With DFT-PBEsol, we obtain for B4NP2As (space group Pm) an elastic Debye temperature of 908.6 K.